Computed values

When the reaction Si-OH + H2 → Si-H + H2O of one molecule with one Si-OH bond in SiO₂ glass with six Si atoms per OH group (represented by Si₃₆O₇₅H₆) (at a representative 1.61 Å Si–O bond, with the attacked Si coordinated by 4 O, and the leaving O by 1 H and 1 Si at 127° to that bond) is calculated with r2SCAN+rVV10 (remark: this method missed its lab check on reaction energies; the glass is a bond-switching model), the reaction free energy (25 °C, 1 bar of each gas, by-product in the gas phase) is 1.24 eV, the reaction free energy (400 °C, 1 bar of each gas, by-product in the gas phase) is 1.12 eV and the reaction free energy (900 °C, 1 bar of each gas, by-product in the gas phase) is 1.01 eV.
When the reaction Si-C + H2O → Si-OH + H-C of one molecule with one Si-C bond in organosilicate glass (SiCOH) with CH2 as a quarter of its bridges (modelled as Si32C16O48H32) (at one 1.87 Å bond picked for a low product, with the attacked Si bonded to 2 O and 2 C, and the leaving C to 2 H and 2 Si at angles of 107°, 111° and 116° to the bond) is calculated with r2SCAN+rVV10 (remark: this method missed its lab check on reaction energies; the glass is a bond-switching model), the ΔG_rxn (25 °C, each gas at 1 bar) is -0.67 eV, the ΔG_rxn (400 °C, each gas at 1 bar) is -0.08 eV and the ΔG_rxn (900 °C, each gas at 1 bar) is 0.67 eV.
We ran r2SCAN+rVV10 on the reaction B-N + HF → B-F + H-N of one molecule with one B-N bond in H-containing amorphous SiBCN (8 at.% H, simulated as Si₂₈B₂₄N₅₄C₈H₁₀) (at one 1.45 Å bond picked for a low transition state and for a low product, with the attacked B bonded to 3 N, and the leaving N to 1 H and 2 B at angles of 104° and 118° to the bond) (remark: this method missed its lab check on reaction energies; the glass is a bond-switching model; this glass's gap and easiest reactions may be those of defects; the attacked bond doesn't fully break) and found that its ΔG_rxn (25 °C, each gas at 1 bar) is -2.16 eV, its ΔG_rxn (400 °C, each gas at 1 bar) is -1.55 eV and its ΔG_rxn (900 °C, each gas at 1 bar) is -0.75 eV.
When the reaction Si-C + HBr → Si-Br + H-C of one molecule with one Si-C bond in hydrogenated amorphous silicon carbonitride (a-SiCN:H, 39 at.% H, Si₃₆N₂₂C₂₈H₅₄ cell) (at one 1.87 Å bond picked for a low product, with the attacked Si bonded to 1 H, 1 N and 2 C, and the leaving C to 4 Si at angles of 104°, 108° and 129° to the bond) is calculated with r2SCAN+rVV10 (remark: this method missed its lab check on reaction energies; the glass is a bond-switching model), the ΔG_rxn (25 °C, each gas at 1 bar) is -0.98 eV, the ΔG_rxn (400 °C, each gas at 1 bar) is -0.38 eV and the ΔG_rxn (900 °C, each gas at 1 bar) is 0.39 eV.
We ran r2SCAN+rVV10 on the reaction Si-O + NH3 → Si-NH2 + H-O of one molecule with one Si-O bond in organosilicate glass (SiCOH) with one methyl group to three Si (modelled as Si30C10O55H30) (at one 1.62 Å bond picked as typical, with the attacked Si bonded to 4 O, and the leaving O to 2 Si at an angle of 137° to the bond) (remark: this method missed its lab check on reaction energies; the glass is a bond-switching model) and found that its ΔG_rxn (25 °C, each gas at 1 bar) is 1.74 eV, its ΔG_rxn (400 °C, each gas at 1 bar) is 2.35 eV and its ΔG_rxn (900 °C, each gas at 1 bar) is 3.12 eV.
When the reaction Si-O + H2O → Si-OH + H-O of one molecule with one Si-O bond in amorphous SiOCN with 11% H (modelled as Si40O40N18C10H14) (at one 1.68 Å bond picked for a low transition state, with the attacked Si bonded to 2 O and 2 C, and the leaving O to 2 Si at an angle of 133° to the bond) is calculated with r2SCAN+rVV10 (remark: this method missed its lab check on reaction energies; the glass is a bond-switching model; the attacked bond doesn't fully break), the ΔG_rxn (25 °C, each gas at 1 bar) is 0.78 eV, the ΔG_rxn (400 °C, each gas at 1 bar) is 1.40 eV and the ΔG_rxn (900 °C, each gas at 1 bar) is 2.20 eV.
When the reaction B-O + H2O → B-OH + H-O of one molecule with one B-O bond in borosilicate glass with an atomic ratio B:Si = 4:15 (modeled as Si₃₀B₈O₇₂) (for one 1.37 Å B–O bond chosen for a low-energy transition state, attacked B bonded to 3 O, leaving O bonded to 1 B and 1 Si with a bond angle of 124°) is calculated with r2SCAN+rVV10 (remark: this method missed its lab check on reaction energies; the glass is a bond-switching model), the ΔG_rxn (25 °C, each gas at 1 bar) is -0.13 eV, the ΔG_rxn (400 °C, each gas at 1 bar) is 0.47 eV and the ΔG_rxn (900 °C, each gas at 1 bar) is 1.22 eV.
When the reaction Ti-O + H2 → Ti-H + H-O of one molecule with one Ti-O bond in vitreous TiO₂ (for one 2.22 Å bond chosen as representative, with 6 O around the Ti under attack and 4 Ti around the leaving O, at 101°, 109° and 141° to the bond) is calculated with r2SCAN+rVV10 (remark: this method missed its lab check on reaction energies; a learned potential made the glass; other bonds change too; the search is unsure in glasses with a metal; reducing the cations instead may be far more favourable; includes a lasting rearrangement of the glass), the ΔG_rxn (25 °C, each gas at 1 bar) is 2.31 eV, the ΔG_rxn (400 °C, each gas at 1 bar) is 2.83 eV and the ΔG_rxn (900 °C, each gas at 1 bar) is 3.52 eV.
When the reaction Al-N + NH3 → Al-NH2 + H-N of one molecule with one Al-N bond in vitreous AlN (site: one bond selected for low TS energy, length: 1.86 Å, attacked Al neighbours: 4 N, leaving N neighbours: 4 Al, angles to the bond at N: 86°, 107°, 162°) is calculated with r2SCAN+rVV10 (remark: this method missed its lab check on reaction energies; a learned potential made the glass; other bonds change too; the search is unsure in glasses with a metal; the attacked bond doesn't fully break), the ΔG_rxn (25 °C, each gas at 1 bar) is 0.27 eV, the ΔG_rxn (400 °C, each gas at 1 bar) is 0.93 eV and the ΔG_rxn (900 °C, each gas at 1 bar) is 1.76 eV.
When the reaction Si-CH3 + H2O → Si-OH + CH4 of one molecule with one Si-CH3 bond in porous organosilicate glass (SiCOH) with a CH3:Si ratio of 2:3 (Si₂₇C₁₈O₄₅H₅₄ model) (for one 1.84 Å Si–C bond selected for low transition-state energy, attacked Si coordinated by 3 O and 1 C, leaving C by 3 H and 1 Si, at 110°, 111° and 111° to the breaking bond) is calculated with r2SCAN+rVV10 (remark: this method missed its lab check on reaction energies; the glass is a bond-switching model; includes a lasting rearrangement of the glass), the reaction free energy (25 °C, 1 bar of each gas, by-product in the gas phase) is -1.12 eV, the reaction free energy (400 °C, 1 bar of each gas, by-product in the gas phase) is -1.05 eV and the reaction free energy (900 °C, 1 bar of each gas, by-product in the gas phase) is -0.95 eV.
We ran r2SCAN+rVV10 on the reaction Si-C + H2O → Si-OH + H-C of one molecule with one Si-C bond in amorphous hydrogenated silicon carbide (a-SiC:H) containing 42 at.% hydrogen (Si₄₀C₄₄H₆₀ model) (for cleavage of one typical Si–C bond of length 1.86 Å, Si center bound to 1 H and 3 C, departing C bound to 4 Si, angles at C of 95°, 104° and 109° to the bond) (remark: this method missed its lab check on reaction energies; the glass is a bond-switching model) and found that its ΔG_rxn (25 °C, each gas at 1 bar) is 1.07 eV, its ΔG_rxn (400 °C, each gas at 1 bar) is 1.67 eV and its ΔG_rxn (900 °C, each gas at 1 bar) is 2.44 eV.
When the reaction Ge-S + H2O → Ge-OH + H-S of one molecule with one Ge-S bond in vitreous GeS₂ (one representative site, d(Ge–S) = 2.26 Å, ∠Ge–S–Ge = 82°, attacked Ge bound to 4 S, leaving S to 2 Ge) is calculated with r2SCAN+rVV10 (remark: this method missed its lab check on reaction energies; a learned potential made the glass), the ΔG_rxn (25 °C, each gas at 1 bar) is 0.54 eV, the ΔG_rxn (400 °C, each gas at 1 bar) is 1.13 eV and the ΔG_rxn (900 °C, each gas at 1 bar) is 1.86 eV.
We ran r2SCAN+rVV10 on the reaction Si-O + H2 → Si-H + H-O of one molecule with one Si-O bond in vitreous HfSiO₄ (for one 1.59 Å Si–O bond chosen for a low-energy transition state, attacked Si bonded to 4 O, leaving O bonded to 1 Si and 1 Hf with a bond angle of 103°) (remark: this method missed its lab check on reaction energies; a learned potential made the glass; other bonds change too; the search is unsure in glasses with a metal; the attacked bond doesn't fully break) and found that its ΔG_rxn (25 °C, each gas at 1 bar) is 1.09 eV, its ΔG_rxn (400 °C, each gas at 1 bar) is 1.58 eV and its ΔG_rxn (900 °C, each gas at 1 bar) is 2.23 eV.
We ran r2SCAN+rVV10 on the reaction Si-H + HBr → Si-Br + H2 of one molecule with one Si-H bond in amorphous silicon nitride with 20 at.% incorporated H (SiN:H, simulated as Si₄₄N₆₂H₂₆) (a single 1.48 Å bond taken as typical, Si under attack has 2 Si–H and 2 Si–N bonds, leaving H is bonded to 1 Si) (remark: this method missed its lab check on reaction energies; the glass is a bond-switching model) and found that its reaction free energy (25 °C, 1 bar of each gas, by-product in the gas phase) is -0.11 eV, its reaction free energy (400 °C, 1 bar of each gas, by-product in the gas phase) is 0.00 eV and its reaction free energy (900 °C, 1 bar of each gas, by-product in the gas phase) is 0.12 eV.
We ran r2SCAN+rVV10 on the reaction Si-N + NH3 → Si-NH2 + H-N of one molecule with one Si-N bond in amorphous Si4O5N2 (at one 1.81 Å bond picked for a low transition state, with the attacked Si bonded to 2 O and 2 N, and the leaving N to 3 Si at angles of 86° and 150° to the bond) (remark: this method missed its lab check on reaction energies; a learned potential made the glass) and found that its ΔG_rxn (25 °C, each gas at 1 bar) is 0.15 eV, its ΔG_rxn (400 °C, each gas at 1 bar) is 0.76 eV and its ΔG_rxn (900 °C, each gas at 1 bar) is 1.52 eV.
When the reaction Hf-O + NH3 → Hf-NH2 + H-O of one molecule with one Hf-O bond in vitreous HfO₂ (for one 2.2 Å bond chosen as representative, with 6 O around the Hf under attack and 4 Hf around the leaving O, at 99°, 102° and 105° to the bond) is calculated with r2SCAN+rVV10 (remark: this method missed its lab check on reaction energies; a learned potential made the glass; other bonds change too; the search is unsure in glasses with a metal; the attacked bond doesn't fully break), the ΔG_rxn (25 °C, each gas at 1 bar) is 2.44 eV, the ΔG_rxn (400 °C, each gas at 1 bar) is 3.08 eV and the ΔG_rxn (900 °C, each gas at 1 bar) is 3.88 eV.